First-principles data

formula  symmetry  system  theory  nitrogen-14 hyperfine interaction tensor eigenvalue closest to zero [MHz]  intermediate-magnitude principal value of the ¹⁴N hyperfine tensor [MHz]  largest-magnitude principal component of the nitrogen-14 hyperfine interaction [MHz]  core-polarization contribution to the ¹⁴N isotropic hyperfine coupling constant [MHz]
wurtzite AlN  P63mc  Sc_Al–V_Al complex, charge -2, spin 1/2, about C1 symmetry, nucleus: N with 4 Al at 1.89 to 1.90 Å, 2.89 Å from the atom with the most spin  HSE06 hybrid DFT  2.20  2.20  8.22  -1.81